Relaxed structures from a DFT study of interstitial H near the interface of orthorhombic HfO2(100) on amorphous SiO2

They can include metastable forms and reference structures, such as a clean host or a free molecule. Learned potentials proposed many of the starting structures, and made any amorphous part.

A periodic cell (HHf50O174Si37, net moment 1 μB), relaxed in r2SCAN:
262
Lattice="11.2608 0 0 0.0512 11.2991 0 0 0 25.829" pbc="T T T"
O 11.154 10.236 0.014
O 6.697 1.088 0.123
O 2.853 6.035 0.149
O 4.909 7.662 0.208
O 9.264 1.916 0.297
O 0.322 6.774 0.314
O 7.218 8.857 0.268
O 4.843 4.153 0.4
O 2.436 10.938 0.392
Hf 2.394 1.849 0.941
Hf 9.064 4.123 0.938
Hf 1.075 4.968 0.947
Hf 3.531 9.317 1.101
Hf 11.241 8.589 1.171
Hf 6.797 10.706 1.246
Hf 5.863 2.801 1.332
Hf 4.601 5.886 1.27
Hf 10.42 0.617 1.422
Hf 8.184 7.389 1.392
O 8.749 10.706 1.733
O 4.216 1.597 1.772
O 10.857 3.691 1.826
O 6.54 6.19 1.852
O 1.837 8.426 1.889
O 0.944 1.091 2.439
O 7.661 3.322 2.393
O 2.007 3.396 2.421
O 5.316 10.053 2.393
O 9.887 7.904 2.539
O 3.202 5.568 2.641
O 8.847 5.592 2.558
O 4.14 7.881 2.637
O 6.458 1.019 2.701
O 10.99 10.194 2.658
O 0.711 6.103 2.933
O 5.279 3.99 3.014
O 7.476 8.619 2.993
O 3.015 10.665 3.01
O 9.761 1.619 3.101
Hf 4.596 0.514 3.594
Hf 0.256 2.84 3.597
Hf 7.02 5.097 3.62
Hf 2.405 7.297 3.602
Hf 9.234 9.657 3.697
Hf 5.626 8.554 3.95
Hf 7.914 1.808 3.991
Hf 3.407 4.058 3.994
Hf 10.256 6.278 3.998
Hf 1.256 10.833 3.966
O 3.469 1.956 4.441
O 10.283 4.214 4.491
O 5.784 6.491 4.457
O 1.234 8.742 4.492
O 8.051 11.048 4.505
O 0.497 1.281 5.005
O 7.257 3.55 5.015
O 9.516 8.073 5.035
O 5.031 10.311 5.004
O 2.72 5.801 5.096
O 1.656 3.534 5.195
O 8.42 5.801 5.185
O 3.909 8.046 5.23
O 10.663 10.332 5.234
O 6.131 1.286 5.272
O 9.112 2.006 5.735
O 4.637 4.243 5.697
O 0.154 6.5 5.715
O 6.903 8.782 5.675
O 2.441 11.035 5.708
Hf 0.06 8.593 6.247
Hf 2.284 1.791 6.253
Hf 9.057 4.062 6.257
Hf 4.535 6.319 6.251
Hf 6.813 10.848 6.251
Hf 10.314 0.62 6.585
Hf 5.817 2.861 6.616
Hf 1.343 5.106 6.637
Hf 8.072 7.392 6.569
Hf 3.626 9.634 6.594
O 10.886 3.935 7.13
O 6.379 6.198 7.079
O 1.899 8.504 7.118
O 8.629 10.766 7.142
O 4.1 1.71 7.159
O 0.829 1.115 7.574
O 7.592 3.405 7.639
O 9.854 7.912 7.62
O 5.385 10.189 7.625
O 3.129 5.633 7.668
O 8.726 5.65 7.809
O 4.256 7.927 7.829
O 10.988 10.159 7.791
O 6.489 1.134 7.907
O 1.978 3.365 7.891
O 0.746 6.22 8.335
O 7.487 8.506 8.317
O 9.737 1.712 8.39
O 5.217 3.934 8.374
O 3.058 10.751 8.365
Hf 9.178 9.677 8.848
Hf 4.719 0.626 8.923
Hf 0.179 2.857 8.909
Hf 6.903 5.181 8.858
Hf 2.484 7.395 8.851
Hf 1.208 10.773 9.131
Hf 10.15 6.372 9.159
Hf 7.893 1.884 9.274
Hf 3.41 4.015 9.316
Hf 5.669 8.656 9.263
O 1.185 8.712 9.643
O 5.686 6.567 9.685
O 10.246 4.299 9.754
O 3.497 1.938 9.94
O 8.201 11.174 9.91
O 0.602 1.207 10.095
O 7.271 3.659 10.248
O 2.703 5.803 10.227
O 9.525 8.11 10.22
O 5.136 10.415 10.218
O 10.649 10.316 10.328
O 8.351 5.918 10.401
O 3.847 8.16 10.493
O 6.147 1.438 10.556
O 1.585 3.519 10.582
O 6.96 8.877 10.948
O 4.649 4.299 10.998
O 11.237 6.509 10.993
O 9.098 2.155 11.108
O 2.25 10.815 11.09
Hf 8.979 4.2 11.441
Hf 4.426 6.381 11.409
Hf 0.093 8.599 11.409
Hf 2.173 1.548 11.476
Hf 6.708 10.923 11.616
Hf 9.96 0.387 11.653
Hf 1.226 5.241 11.813
Hf 8.155 7.482 11.824
Hf 5.969 3.076 12.023
O 6.297 6.299 12.223
O 1.794 8.207 12.271
Hf 3.323 9.476 12.293
O 10.806 3.961 12.447
O 8.434 11.031 12.547
O 0.279 1.447 12.618
O 2.998 5.801 12.799
O 3.457 1.002 12.934
O 9.84 8.035 12.89
O 10.915 10.203 12.895
O 8.539 5.524 13.041
O 5.171 10.378 13.039
O 6.114 1.289 13.058
O 4.566 7.777 13.126
O 1.895 3.269 13.209
Si 0.28 2.869 13.367
O 4.544 3.426 13.54
O 7.259 8.261 13.498
Si 6.034 7.261 13.581
Si 4.808 0.55 13.716
O 0.782 5.828 13.738
Si 10.278 9.174 13.996
O 7.098 3.698 14.11
O 2.682 9.851 14.153
Si 3.17 3.511 14.322
Si 2.259 6.112 14.286
Si 7.7 5.219 14.407
O 11.014 2.759 14.843
H 6.478 3.364 14.781
O 6.397 6.174 14.758
O 0.296 8.669 14.828
O 2.877 4.876 15.134
O 9.158 9.546 15.106
O 2.535 7.423 15.167
Si 1.868 8.905 15.159
O 4.817 0.728 15.35
O 2.89 2.372 15.449
O 8.689 5.231 15.661
O 0.482 0.372 15.921
Si 11.095 1.824 16.155
Si 4.148 1.869 16.321
O 5.139 3.186 16.487
O 9.548 1.588 16.571
O 9.619 7.473 16.673
Si 9.21 9.04 16.658
O 1.8 9.528 16.677
Si 9.49 5.891 16.896
O 10.871 5.078 17.115
Si 0.623 10.549 17.111
O 0.625 2.681 17.271
O 7.552 3.132 17.271
O 7.77 9.238 17.428
O 10.42 9.865 17.363
Si 6.095 3.626 17.735
O 3.732 1.447 17.835
Si 8.729 2.192 17.819
Si 11.124 3.823 18.125
O 6.181 5.196 18.147
O 8.749 5.61 18.289
O 0.914 0.064 18.474
O 8.05 0.981 18.627
O 9.771 3.091 18.683
Si 7.06 8.967 18.89
O 5.601 2.793 19.022
Si 7.378 5.857 19.066
O 5.443 9.087 19.162
Si 4.287 1.895 19.312
O 7.315 7.436 19.287
O 0.752 4.278 19.366
O 1.273 6.888 19.66
Si 8.441 0.136 19.944
O 7.766 9.997 19.921
Si 0.36 10.96 19.92
O 0.557 9.373 19.992
O 10.069 11.281 20.014
O 4.743 0.583 20.112
O 3.317 2.709 20.345
Si 1.188 5.434 20.372
O 3.071 8.721 20.399
O 7.475 5.135 20.495
Si 1.53 8.234 20.532
Si 4.677 8.796 20.585
O 2.66 5.146 20.943
O 1.018 0.461 21.111
O 8.011 0.997 21.215
O 5.102 4.374 21.196
O 5.201 7.446 21.319
Si 3.587 3.932 21.416
O 0.181 5.517 21.641
Si 4.705 0.208 21.693
Si 6.579 4.655 21.743
O 5.052 9.932 21.681
O 1.02 7.958 22.052
O 3.284 0.492 22.341
O 7.226 3.304 22.317
Si 7.26 1.704 22.418
Si 1.709 0.691 22.535
O 5.776 1.079 22.529
Si 0.423 6.634 22.798
O 6.455 5.795 22.886
Si 5.435 7.057 22.88
O 3.396 3.684 23.012
O 1.399 2.167 23.125
O 4.039 6.745 23.612
O 10.322 6.769 23.647
O 1.259 10.903 23.639
O 6.145 8.263 23.72
O 8.116 1.399 23.762
O 1.584 6.24 23.833
Si 2.522 2.867 24.111
Si 2.785 6.988 24.641
O 3.315 1.748 24.941
Si 7.903 1.928 25.248
Si 10.126 6.439 25.238
O 2.606 8.511 25.152
Si 5.843 8.703 25.227
Si 1.145 11.078 25.225
O 1.874 3.592 25.468
O 10.625 4.79 25.488
O 7.406 3.429 25.59
O 5.173 10.126 25.616
O 0.579 1.247 25.741
O 8.582 5.894 25.787
O 9.627 7.99 25.824

A periodic cell (HHf50O174Si37, charge -1), relaxed in r2SCAN:
262
Lattice="11.2608 0 0 0.0512 11.2991 0 0 0 25.829" pbc="T T T"
O 11.162 10.225 0.009
O 6.704 1.079 0.114
O 2.86 6.028 0.145
O 4.912 7.653 0.207
O 9.273 1.909 0.289
O 0.332 6.772 0.309
O 7.223 8.852 0.262
O 4.853 4.153 0.381
O 2.443 10.933 0.39
Hf 2.394 1.844 0.946
Hf 9.07 4.119 0.936
Hf 1.083 4.97 0.962
Hf 3.538 9.318 1.117
Hf 11.248 8.583 1.174
Hf 6.804 10.701 1.249
Hf 5.864 2.799 1.323
Hf 4.607 5.875 1.275
Hf 10.425 0.611 1.422
Hf 8.188 7.385 1.391
O 8.755 10.703 1.723
O 4.22 1.596 1.765
O 10.863 3.684 1.818
O 6.547 6.187 1.841
O 1.844 8.42 1.886
O 0.951 1.082 2.433
O 7.662 3.316 2.378
O 2.008 3.388 2.417
O 5.321 10.045 2.392
O 8.851 5.588 2.548
O 9.892 7.898 2.537
O 3.19 5.56 2.629
O 4.145 7.872 2.638
O 6.459 1.014 2.689
O 10.994 10.189 2.654
O 0.71 6.098 2.922
O 5.277 4.003 2.988
O 7.48 8.617 2.983
O 3.022 10.657 2.999
O 9.766 1.615 3.088
Hf 4.604 0.511 3.599
Hf 0.259 2.834 3.599
Hf 7.026 5.095 3.618
Hf 2.412 7.292 3.61
Hf 9.242 9.649 3.702
Hf 7.918 1.803 3.986
Hf 3.409 4.055 3.995
Hf 10.259 6.272 4.001
Hf 5.634 8.548 3.956
Hf 1.263 10.824 3.969
O 3.476 1.956 4.43
O 5.789 6.487 4.445
O 10.285 4.209 4.473
O 1.239 8.737 4.485
O 8.053 11.042 4.491
O 0.502 1.274 4.996
O 7.257 3.543 4.993
O 9.518 8.066 5.031
O 5.035 10.307 5.002
O 2.723 5.795 5.09
O 1.662 3.528 5.187
O 8.425 5.793 5.178
O 3.913 8.041 5.228
O 10.672 10.321 5.226
O 6.133 1.28 5.254
O 9.119 1.998 5.711
O 4.643 4.241 5.679
O 0.163 6.495 5.702
O 6.908 8.777 5.666
O 2.454 11.032 5.695
Hf 2.288 1.79 6.261
Hf 9.059 4.053 6.256
Hf 4.537 6.315 6.258
Hf 0.061 8.584 6.256
Hf 6.819 10.848 6.254
Hf 10.322 0.614 6.583
Hf 5.819 2.855 6.613
Hf 1.346 5.101 6.645
Hf 8.074 7.384 6.577
Hf 3.632 9.633 6.602
O 10.894 3.928 7.102
O 6.379 6.194 7.066
O 1.903 8.504 7.112
O 8.639 10.749 7.125
O 4.105 1.7 7.151
O 0.845 1.096 7.561
O 7.595 3.398 7.605
O 9.857 7.898 7.614
O 5.396 10.183 7.625
O 3.132 5.634 7.662
O 8.72 5.645 7.805
O 4.257 7.925 7.825
O 10.994 10.151 7.786
O 6.498 1.127 7.883
O 1.976 3.367 7.894
O 9.75 1.705 8.34
O 5.207 3.932 8.348
O 0.742 6.224 8.323
O 7.488 8.496 8.307
O 3.069 10.748 8.359
Hf 9.184 9.661 8.848
Hf 4.744 0.624 8.931
Hf 0.162 2.865 8.916
Hf 6.904 5.171 8.864
Hf 2.487 7.39 8.857
Hf 1.218 10.775 9.127
Hf 10.147 6.331 9.18
Hf 7.918 1.879 9.269
Hf 3.425 4.011 9.338
Hf 5.672 8.65 9.27
O 1.197 8.715 9.641
O 10.25 4.298 9.711
O 5.681 6.567 9.677
O 3.512 1.937 9.933
O 8.211 11.154 9.887
O 0.613 1.208 10.085
O 7.254 3.632 10.179
O 2.691 5.8 10.226
O 9.523 8.098 10.222
O 5.127 10.408 10.224
O 10.66 10.31 10.319
O 8.322 5.911 10.421
O 6.176 1.407 10.536
O 3.842 8.156 10.489
O 1.596 3.51 10.595
O 6.968 8.879 10.931
O 9.165 2.14 11.01
O 4.673 4.33 10.987
O 11.258 6.522 10.985
O 2.258 10.824 11.081
Hf 4.422 6.376 11.411
Hf 0.096 8.602 11.406
Hf 2.185 1.554 11.475
Hf 8.87 4.189 11.524
Hf 9.974 0.399 11.63
Hf 6.716 10.925 11.617
Hf 1.202 5.227 11.816
Hf 8.155 7.484 11.831
Hf 6.042 3.082 12.031
O 6.288 6.358 12.234
O 1.792 8.235 12.284
Hf 3.327 9.494 12.301
O 10.774 3.958 12.458
O 8.448 11.047 12.53
O 0.285 1.444 12.615
O 2.981 5.808 12.797
O 3.447 0.996 12.947
O 9.846 8.039 12.894
O 10.921 10.207 12.896
O 5.171 10.395 13.044
O 6.138 1.285 13.059
O 8.515 5.571 13.099
O 4.542 7.811 13.129
O 1.878 3.274 13.217
Si 0.263 2.867 13.36
O 7.247 8.331 13.478
O 4.531 3.424 13.571
Si 6.021 7.332 13.579
Si 4.819 0.577 13.709
O 0.764 5.842 13.736
Si 10.282 9.182 13.992
O 6.963 3.772 14.224
O 2.683 9.864 14.169
Si 3.152 3.515 14.329
Si 2.243 6.118 14.282
Si 7.638 5.259 14.438
O 11.013 2.749 14.844
H 6.196 3.59 14.799
O 6.372 6.274 14.782
O 0.291 8.684 14.845
O 2.845 4.882 15.139
O 9.16 9.542 15.112
O 2.525 7.425 15.169
Si 1.867 8.91 15.161
O 4.82 0.755 15.35
O 2.87 2.382 15.469
O 8.63 5.268 15.701
O 0.485 0.367 15.926
Si 11.095 1.819 16.152
Si 4.14 1.883 16.321
O 5.109 3.213 16.522
O 9.549 1.581 16.572
O 9.636 7.478 16.707
Si 9.218 9.04 16.662
O 1.801 9.524 16.689
Si 9.478 5.895 16.909
O 10.854 5.062 17.104
Si 0.625 10.546 17.114
O 0.62 2.672 17.277
O 7.546 3.123 17.289
O 7.775 9.234 17.437
O 10.418 9.874 17.375
O 3.736 1.443 17.84
Si 8.728 2.181 17.817
Si 6.095 3.625 17.751
Si 11.114 3.816 18.12
O 6.194 5.194 18.171
O 8.77 5.614 18.325
O 0.913 0.065 18.479
O 8.057 0.962 18.623
O 9.767 3.078 18.689
Si 7.067 8.962 18.895
O 5.606 2.788 19.04
Si 7.391 5.855 19.086
O 5.447 9.082 19.164
Si 4.289 1.889 19.314
O 7.319 7.435 19.305
O 0.741 4.279 19.361
O 1.272 6.886 19.659
Si 8.444 0.131 19.946
O 7.767 9.992 19.933
Si 0.363 10.958 19.924
O 0.563 9.372 19.994
O 10.071 11.273 20.035
O 4.743 0.576 20.115
O 3.32 2.702 20.352
Si 1.185 5.43 20.368
O 3.075 8.711 20.398
O 7.482 5.136 20.518
Si 1.533 8.229 20.532
Si 4.681 8.789 20.586
O 2.657 5.138 20.935
O 1.024 0.46 21.112
O 8.007 1.004 21.208
O 5.1 4.378 21.201
O 5.207 7.44 21.321
Si 3.586 3.929 21.418
O 0.183 5.515 21.641
Si 4.706 0.202 21.695
O 5.052 9.925 21.683
Si 6.575 4.653 21.756
O 1.021 7.954 22.05
O 3.286 0.487 22.344
O 7.216 3.299 22.329
Si 7.26 1.698 22.421
Si 1.712 0.689 22.539
O 5.779 1.068 22.532
Si 0.428 6.63 22.799
O 6.452 5.792 22.898
Si 5.435 7.056 22.885
O 3.393 3.685 23.013
O 1.401 2.166 23.124
O 4.037 6.745 23.607
O 10.326 6.767 23.645
O 1.262 10.899 23.637
O 6.144 8.264 23.72
O 8.124 1.39 23.756
O 1.59 6.237 23.829
Si 2.522 2.865 24.117
Si 2.788 6.987 24.645
O 3.317 1.742 24.937
O 2.61 8.51 25.15
Si 7.911 1.921 25.245
Si 10.133 6.435 25.24
Si 5.843 8.698 25.232
Si 1.152 11.07 25.226
O 1.878 3.588 25.472
O 10.633 4.789 25.487
O 7.415 3.422 25.577
O 5.175 10.121 25.618
O 0.583 1.24 25.734
O 8.588 5.89 25.78
O 9.634 7.985 25.823

A periodic cell (HHf50O174Si37, charge +1), relaxed in r2SCAN:
262
Lattice="11.2608 0 0 0.0512 11.2991 0 0 0 25.829" pbc="T T T"
O 9.627 7.981 0.001
O 11.148 10.235 0.026
O 6.693 1.083 0.133
O 2.853 6.024 0.162
O 4.913 7.655 0.214
O 9.258 1.905 0.301
O 0.319 6.761 0.326
O 7.219 8.845 0.277
O 4.839 4.139 0.429
O 2.435 10.925 0.387
Hf 2.401 1.843 0.935
Hf 9.064 4.113 0.943
Hf 1.073 4.953 0.937
Hf 3.53 9.299 1.083
Hf 11.242 8.582 1.171
Hf 6.796 10.697 1.244
Hf 5.87 2.788 1.348
Hf 4.603 5.883 1.271
Hf 10.419 0.612 1.427
Hf 8.186 7.38 1.399
O 8.748 10.695 1.746
O 4.219 1.584 1.781
O 10.856 3.683 1.837
O 6.54 6.179 1.872
O 1.839 8.416 1.893
O 0.944 1.087 2.45
O 7.668 3.315 2.416
O 2.014 3.393 2.429
O 5.321 10.047 2.399
O 9.891 7.897 2.546
O 8.85 5.583 2.572
O 4.145 7.879 2.644
O 6.464 1.011 2.715
O 3.227 5.563 2.663
O 10.993 10.187 2.666
O 0.72 6.094 2.951
O 7.48 8.604 3.012
O 3.015 10.66 3.021
O 9.762 1.609 3.119
O 5.292 3.961 3.05
Hf 4.595 0.504 3.59
Hf 0.261 2.834 3.598
Hf 7.023 5.086 3.631
Hf 2.408 7.288 3.6
Hf 9.234 9.653 3.696
Hf 7.915 1.802 4.003
Hf 3.415 4.047 4.001
Hf 10.259 6.272 4
Hf 5.627 8.546 3.951
Hf 1.258 10.829 3.965
O 3.466 1.944 4.452
O 10.287 4.207 4.515
O 5.789 6.48 4.482
O 1.24 8.736 4.502
O 8.053 11.041 4.519
O 0.5 1.276 5.019
O 9.522 8.068 5.045
O 5.038 10.304 5.011
O 7.265 3.549 5.055
O 2.727 5.795 5.111
O 1.659 3.528 5.207
O 8.423 5.8 5.202
O 3.917 8.037 5.245
O 10.664 10.329 5.243
O 6.137 1.286 5.293
O 4.638 4.23 5.729
O 0.151 6.495 5.731
O 6.903 8.772 5.701
O 2.44 11.026 5.724
O 9.11 2.003 5.763
Hf 2.29 1.782 6.25
Hf 0.065 8.59 6.242
Hf 9.065 4.059 6.267
Hf 4.547 6.307 6.255
Hf 6.816 10.842 6.254
Hf 10.32 0.614 6.584
Hf 5.831 2.853 6.636
Hf 1.346 5.101 6.633
Hf 8.079 7.386 6.573
Hf 3.632 9.624 6.589
O 6.389 6.186 7.114
O 1.904 8.492 7.125
O 8.634 10.756 7.147
O 4.107 1.711 7.167
O 10.887 3.928 7.159
O 0.828 1.118 7.592
O 9.852 7.922 7.632
O 5.387 10.181 7.632
O 7.609 3.405 7.713
O 3.134 5.623 7.678
O 8.744 5.647 7.819
O 11.003 10.16 7.801
O 6.493 1.135 7.93
O 1.976 3.358 7.895
O 4.263 7.925 7.851
O 0.752 6.223 8.346
O 9.731 1.694 8.427
O 5.24 3.922 8.423
O 7.493 8.497 8.37
O 3.06 10.741 8.375
Hf 2.478 7.397 8.844
Hf 9.184 9.693 8.848
Hf 4.715 0.608 8.915
Hf 0.182 2.845 8.913
Hf 6.922 5.174 8.875
Hf 1.211 10.786 9.13
Hf 10.157 6.395 9.155
Hf 7.892 1.878 9.306
Hf 3.4 4.008 9.287
Hf 5.673 8.643 9.272
O 5.668 6.536 9.688
O 1.204 8.735 9.66
O 10.265 4.306 9.793
O 3.49 1.933 9.905
O 8.146 11.16 9.896
O 0.61 1.205 10.12
O 2.708 5.798 10.226
O 9.533 8.129 10.23
O 5.159 10.401 10.221
O 10.647 10.338 10.339
O 7.256 3.674 10.415
O 8.372 5.928 10.39
O 3.853 8.144 10.511
O 6.12 1.438 10.587
O 1.586 3.522 10.583
O 11.236 6.528 11.004
O 9.114 2.159 11.123
O 4.575 4.226 11.055
O 6.913 8.847 11.078
O 2.311 10.848 11.133
Hf 9.041 4.209 11.438
Hf 4.416 6.346 11.38
Hf 0.103 8.621 11.418
Hf 2.205 1.586 11.471
Hf 6.726 10.918 11.624
Hf 10.022 0.412 11.683
Hf 1.231 5.255 11.818
Hf 8.208 7.485 11.834
Hf 5.899 3.01 12.034
O 6.333 6.238 12.157
O 1.799 8.203 12.277
Hf 3.337 9.45 12.253
O 10.842 3.958 12.476
O 8.476 10.994 12.517
O 0.357 1.475 12.636
O 2.996 5.814 12.805
O 3.624 1.256 12.885
O 9.84 8.158 12.876
O 10.99 10.272 12.914
O 8.78 5.727 12.96
O 5.134 10.399 13.029
O 6.178 1.27 13.113
O 4.6 7.706 13.133
O 1.956 3.331 13.224
O 7.509 3.689 13.211
Si 0.347 2.886 13.402
Si 6.03 7.117 13.526
Si 4.839 0.565 13.738
O 4.689 3.659 13.695
O 0.777 5.855 13.742
O 7.32 7.97 13.735
Si 10.31 9.257 14.004
Si 7.881 5.013 14.097
O 2.701 9.9 14.109
Si 2.249 6.153 14.289
Si 3.213 3.577 14.362
H 5.579 4.936 14.373
O 6.27 5.677 14.545
O 0.321 8.704 14.816
O 11.05 2.741 14.86
O 2.564 7.475 15.131
Si 1.895 8.957 15.133
O 9.18 9.617 15.104
O 2.881 4.938 15.164
O 4.788 0.721 15.363
O 2.898 2.391 15.42
O 8.626 5.05 15.499
O 0.407 0.327 15.937
Si 11.062 1.797 16.174
Si 4.123 1.868 16.338
O 9.512 7.379 16.439
O 5.06 3.206 16.519
O 9.502 1.608 16.555
Si 9.201 8.971 16.61
Si 9.405 5.803 16.738
O 1.839 9.556 16.655
O 10.787 5.01 17.011
Si 0.604 10.494 17.119
O 0.592 2.645 17.298
O 7.497 3.123 17.271
O 7.779 9.168 17.409
O 10.45 9.703 17.362
Si 6.044 3.616 17.743
O 3.689 1.427 17.838
Si 8.681 2.192 17.816
Si 11.072 3.818 18.098
O 6.102 5.191 18.142
O 8.641 5.593 18.125
O 0.886 0.017 18.473
O 8.022 0.971 18.623
O 9.72 3.102 18.675
Si 7.067 8.933 18.881
O 5.573 2.765 19.027
Si 7.34 5.835 19.018
O 5.45 9.061 19.152
Si 4.256 1.871 19.317
O 0.697 4.339 19.311
O 7.321 7.406 19.297
O 1.277 6.911 19.666
Si 8.424 0.122 19.936
O 7.777 9.972 19.895
Si 0.341 10.954 19.935
O 10.054 11.292 19.997
O 4.709 0.555 20.109
O 0.533 9.373 20.056
O 3.295 2.688 20.354
O 7.476 5.083 20.431
Si 1.17 5.447 20.353
O 3.071 8.747 20.395
Si 1.538 8.243 20.556
Si 4.68 8.793 20.579
O 2.636 5.122 20.918
O 1.001 0.48 21.108
O 7.984 0.957 21.22
O 5.088 4.375 21.174
O 5.178 7.435 21.317
Si 3.576 3.925 21.405
O 0.173 5.522 21.632
Si 4.693 0.192 21.693
Si 6.578 4.639 21.698
O 5.076 9.922 21.677
O 1.063 7.939 22.081
O 3.269 0.45 22.349
O 7.219 3.291 22.286
Si 7.24 1.693 22.41
Si 1.698 0.682 22.533
O 5.75 1.085 22.524
O 6.474 5.787 22.838
Si 0.435 6.617 22.804
Si 5.439 7.036 22.869
O 3.397 3.684 23.005
O 1.404 2.159 23.131
O 4.054 6.711 23.623
O 1.234 10.9 23.64
O 10.334 6.76 23.655
O 6.15 8.237 23.721
O 8.094 1.403 23.76
O 1.587 6.202 23.845
Si 2.529 2.862 24.105
Si 2.791 6.961 24.638
O 3.324 1.747 24.945
O 2.611 8.487 25.15
Si 7.896 1.923 25.249
Si 10.127 6.43 25.242
Si 5.85 8.689 25.223
Si 1.137 11.075 25.225
O 1.878 3.583 25.468
O 10.622 4.777 25.494
O 7.402 3.423 25.609
O 5.179 10.113 25.613
O 0.58 1.244 25.753
O 8.583 5.886 25.799
